Calculated properties

SnGeO4 [I41md] by rigid-ion Morse (force field) → energy of mixing from SnO2 and GeO2 in the P42/mnm structure 44.59 meV/atom
Sn3GeO8 [Immm] by PBE → energy of mixing from SnO2 and GeO2 in the P42/mnm structure 30.41 meV/atom
SnGe3O8 [Immm] by PBEsol+D3(BJ) (remark: doubtful: it includes the strain energy of another functional's geometry) → energy of mixing from SnO2 and GeO2 in the P42/mnm structure 37.98 meV/atom